Calculated properties

Task: estimate the PBEsol result for Hf2PS (space group No. 187).
Answer: net magnetic moment μ 0.00 μ_B/atom

Q: What does r²SCAN give for GaNb3HfC3 (space group No. 160)?
A: The net magnetic moment μ is 0.00 μ_B/atom.

Q: What does r2SCAN+rVV10 give for RbIr2Sb2 (space group I4/mmm)?
A: The net magnetic moment μ is 0.00 μ_B/atom.

Task: estimate the r²SCAN result for Be4AgSc (space group No. 187).
Answer: net magnetic moment μ 0.00 μ_B/atom

Q: What does r²SCAN give for Ru3ThB2 (space group No. 191)?
A: The net magnetic moment μ is 0.00 μ_B/atom.

Task: estimate the r2SCAN+rVV10 result for rhombohedral NdOF (remark: 4f moments left out).
Answer: net magnetic moment μ 0.00 μ_B/atom

Q: What does r²SCAN give for NiSiSe (space group P213)?
A: The net magnetic moment μ is 0.00 μ_B/atom.

Task: estimate the r²SCAN result for Zn2CuLi (space group No. 123).
Answer: net magnetic moment μ 0.00 μ_B/atom

Task: estimate the r2SCAN+rVV10 result for Zn3PICl2 (space group No. 6).
Answer: net magnetic moment μ 0.00 μ_B/atom

Q: What does rev-vdW-DF2 give for PdBi4Se6 (space group No. 166)?
A: The net magnetic moment μ is 0.00 μ_B/atom.

Task: estimate the r2SCAN+rVV10 result for SrPdN (space group P42/mmc).
Answer: net magnetic moment μ 0.00 μ_B/atom

Task: estimate the PBEsol result for TaTiNaS4 (space group No. 10).
Answer: net magnetic moment μ 0.00 μ_B/atom

Task: estimate the r²SCAN result for Rb2CsSbO3 (space group No. 198).
Answer: net magnetic moment μ 0.00 μ_B/atom

Q: What does r2SCAN+rVV10 give for MgLiBr3 (space group No. 148)?
A: The net magnetic moment μ is 0.00 μ_B/atom.

Q: What does r²SCAN give for In2MgS4 (space group No. 164)?
A: The net magnetic moment μ is 0.00 μ_B/atom.

Q: What does r²SCAN give for BiGaPt2Zr2 (space group No. 115)?
A: The net magnetic moment μ is 0.00 μ_B/atom.

Q: What does r²SCAN give for GaBe2LiS4 (space group No. 121)?
A: The net magnetic moment μ is 0.00 μ_B/atom.

Task: estimate the r²SCAN result for Rh2Ru2Lu5La2 (space group No. 139) (remark: the magnetic order is undecided).
Answer: net magnetic moment μ 0.00 μ_B/atom

Q: What does r²SCAN give for Zr2CP (space group No. 194)?
A: The net magnetic moment μ is 0.00 μ_B/atom.

Q: What does vdW-DF-cx give for Ta3Pb2S6 (space group No. 164)?
A: The net magnetic moment μ is 0.00 μ_B/atom.

Q: What does r²SCAN give for PtGaSe (space group P21/c)?
A: The net magnetic moment μ is 0.00 μ_B/atom.

Task: estimate the r²SCAN result for HfO2 (space group P-3m1).
Answer: net magnetic moment μ 0.00 μ_B/atom

Q: What does r²SCAN give for SnZr2O5 (space group No. 14)?
A: The net magnetic moment μ is 0.00 μ_B/atom.

Task: estimate the r2SCAN+rVV10 result for LiPO3 (space group No. 40).
Answer: net magnetic moment μ 0.00 μ_B/atom